[PBEsol] alpha-zirconium monosilicide: formation enthalpy = -1.03 eV/atom [lab value: formation enthalpy -35 kcal/mol (B27 orthorhombic)]
[LDA] magnesium titanate, two-dimensional structure: VBM depth below vacuum = 5.44 eV
[LDA] Ga2PAs (No. 160), S_As defect (site 2 of 2), 1 out of 8 (remark: doubtful): lattice parameter c = 38.04 angstrom
[PBEsol] YSc3Al2N6 (Pmm2): direction-averaged hole mass mh (harmonic mean) = 0.385 mₑ
[PBE+D3(BJ)] As4S3Se3, two-dimensional structure (remark: doubtful): VBM depth below vacuum = 5.29 eV
[r²SCAN] CuPt (10-11) (No. 166), film 6.9 angstroms in thickness: calculated VBM–CBM gap = 0.00 eV
[GFN1-xTB (tight binding)] GaIn3N4 (No. 215): atomic volume = 16.1 Å³ per atom
[PBE] WSn2 (P6222), (0001) surface, 10.0 Å film: electron work function = 4.20 eV
[PBE+D3(BJ)] Al4PAs2Sb (Pm): calculated widest band gap in the vicinity of the Fermi level = 0.971 eV, calculated gap between the highest occupied and lowest unoccupied levels = 0.971 eV
[PBEsol] Sn3GeTe4Se4, two-dimensional structure: calculated VBM–CBM gap = 0.00 eV
[PET-MAD-S 1.6 (machine-learned potential)] Mg4CdSeTe4 (No. 166), Li_i^× defect, 30-atom cell, chemical potentials of the pure elements: formation energy E_f = -0.74 eV
[HSE06@PBE] zincblende indium phosphide (110) (No. 216), film 8.4 angstroms in thickness: calculated VBM–CBM gap = 1.79 eV [lab value: bulk InP (sphalerite, F-43m): band gap 1.35 eV (at Γ)]
[PBE] monoclinic zirconium dioxide (001), film 5.2 angstroms in thickness: EA = 3.01 eV [lab value: ZrO2 (phase not stated): electron affinity 2.07 eV]
[PBE] Cu2Al3 (P-3m1), neutral O interstitial, 30-atom cell: DOS within ~0.4 eV of EF = 0.255 states/eV per atom
[PBEsol] NbTiB4 (No. 191), S_B defect, 1 out of 16: cell length a = 3.092 angstrom, lattice parameter c = 6.525 angstrom, mean dopant-site bond length (CN = 3) = 1.920 angstrom, lattice volume change on a per-atom basis = 3.204 %
[SevenNet-l3i5 (machine-learned potential)] theta-tantalum nitride (11-20) (No. 187), film 8.8 angstroms in thickness: surface formation energy = 2.54 J m-2
[PBE] TiZrSi2 (100) (No. 31), film 5.6 angstroms in thickness: electron work function = 3.87 eV
[PW91] MoRuN2 (P63/mmc), (11-20) surface, 7.2 Å film (remark: doubtful: it includes the strain energy of another functional's geometry): surface formation energy = 1.79 J m-2
[HSE03] TiSiC2 (R3m), (11-20) surface, 4.8 Å film: EA = 3.82 eV
[r²SCAN] Nowotny–Juza MgLiAs, Li_Mg^× defect, 48-atom simulation cell: mean radial displacement of the defect's first coordination shell (positive outward) = 0.022 angstrom, displacement d_max of the most displaced host atom = 0.077 angstrom
[r²SCAN] Sn3N2P2 (No. 11): DOS within ~0.4 eV of EF = 0.047 states/eV per atom
[PBEsol] ZnCdIn4S8 (I-4m2): cell length a = 7.588 angstrom, lattice parameter c = 10.72 angstrom
[r²SCAN] La4Pt4BiSb3 (P-43m): atomic volume = 26.9 Å³ per atom
[PBE] K2NaAlAsP (Ima2): calculated VBM–CBM gap = 1.24 eV
[vdW-DF-cx] Zn5S4Se (I-4), Ga substituting for Zn (next to 4 S), 1 in 15: net magnetic moment of the simulation cell (spin only) = 0.926 Bohr magnetons, largest single-site spin moment (m_max) = 0.281 Bohr magnetons
[PBEsol] TaNb3P4 (Cm) (remark: doubtful): Hill-averaged shear modulus GH = 98.30 GPa, VRH Young's modulus = 254.4 GPa, νH = 0.294
[r2SCAN+D3(BJ)-ATM] Ga5In2P7 (No. 44), V_In^× defect, 28-atom simulation cell (remark: doubtful: the moment doesn't fit the electron count, so bands are partly filled on this k-mesh): net magnetic moment of the simulation cell (spin only) = 1.169 Bohr magnetons, largest single-site spin moment (m_max) = 0.354 Bohr magnetons
[PBEsol] alpha-tin: DOS within ~0.4 eV of EF = 0.112 states/eV per atom
[PBE] Cu4CsAs3 (No. 123), Se_As defect (8-fold site), 1 out of 12: cell length a = 4.118 angstrom, lattice parameter c = 10.20 angstrom, mean dopant-site bond length (CN = 8) = 2.601 angstrom, lattice volume change on a per-atom basis = 0.638 %
[optB88-vdW] Zr2HfN3 (No. 187), W_Hf defect, 25% W doping: DOS within ~0.4 eV of EF = 0.301 states/eV per atom
[TPSS] VNb2TaO10 (No. 81), neutral vanadium antisite on the Nb site, 28-atom simulation cell: calculated widest band gap in the vicinity of the Fermi level = 1.687 eV, calculated gap between the highest occupied and lowest unoccupied levels = 1.687 eV
[PBE] Zn4MgS5 (No. 82): direction-averaged hole mass mh (harmonic mean) = 0.428 mₑ